* tetragonal Al2VO4 in P4122, tetragonal: r²SCAN+U formation energy from the elements -3.02 eV/atom
* Zr6Pd2Hg in I4/mmm: r2SCAN meta-GGA formation energy from the elements -0.40 eV/atom
* hexagonal diplatinum silicide: r2SCAN meta-GGA formation energy from the elements -0.65 eV/atom; vs experimental value: Pt2Si (I4/mmm): formation enthalpy = -213 kJ/mol (298 K)
* tetragonal Hf3Ru2Pb2 in I4/mmm, tetragonal: r2SCAN meta-GGA formation energy from the elements -0.41 eV/atom
* hexagonal TiP2O7 (titanium diphosphate) in P63/m, hexagonal: r2SCAN meta-GGA formation energy from the elements -2.68 eV/atom
* rhombohedral SnGeTe2 in R3m, rhombohedral: r²SCAN+rVV10 formation energy from the elements -0.15 eV/atom
* orthorhombic KIr3O6 in Cmcm, orthorhombic: r2SCAN meta-GGA formation energy from the elements -0.95 eV/atom
* hexagonal B2O3 (boric oxide) in P-6, hexagonal: r2SCAN meta-GGA formation energy from the elements -2.50 eV/atom; vs experimental value: B2O3 (phase not stated): formation enthalpy = -302 kcal/mol, or -2.619 eV/atom (298 K, crystalline)
* orthorhombic CuInZrS3 in Cmcm, orthorhombic: r²SCAN+rVV10 formation energy from the elements -1.12 eV/atom
* hexagonal CsHf3N4 in P63/mmc, hexagonal: r2SCAN meta-GGA formation energy from the elements -1.55 eV/atom
* hexagonal Cs3Rb2AgP2 in P63/mmc, hexagonal: r2SCAN meta-GGA formation energy from the elements -0.35 eV/atom
* rhombohedral HeCaSc4Ru6As6 in R3m, rhombohedral, spin-paired calculation: r2SCAN meta-GGA formation energy from the elements -0.64 eV/atom
* orthorhombic Mg12TeS11 in Cmmm, orthorhombic: r2SCAN meta-GGA formation energy from the elements -1.59 eV/atom
* cubic BaMgSiO4 (barium magnesium orthosilicate) in P213, cubic: r2SCAN meta-GGA formation energy from the elements -3.12 eV/atom
* monoclinic Hf4ZnC3Bi in P21/m, monoclinic: r2SCAN meta-GGA formation energy from the elements -0.84 eV/atom
* monoclinic Y2Sn3S6 in C2/m, monoclinic: HSE06+D3 formation energy from the elements -1.30 eV/atom
* trigonal Ni6Zn2Ga3Al in P3m1, trigonal: r2SCAN meta-GGA formation energy from the elements -0.39 eV/atom
* Li4Mg24Zn8Hf3O40 in P1: r2SCAN meta-GGA formation energy from the elements -2.64 eV/atom
* rhombohedral KIn5Sb5 in R-3m, rhombohedral: r²SCAN+rVV10 formation energy from the elements -0.23 eV/atom
* trigonal Bi4InSe7 in P-3m1, trigonal: rev-vdW-DF2 formation energy from the elements -0.38 eV/atom
* wurtzite CdS in P63mc: HSE06+D3 formation energy from the elements -0.74 eV/atom; vs experimental value: formation enthalpy = -144 kJ/mol (298 K)
* orthorhombic WIr in Pnma, orthorhombic: r2SCAN meta-GGA formation energy from the elements -0.22 eV/atom
* tetragonal BaLaZnFeO5 in P4mm, tetragonal: HSE06 hybrid DFT formation energy from the elements -2.44 eV/atom
* RbAuSn15Te15 in P1: r2SCAN meta-GGA formation energy from the elements -0.28 eV/atom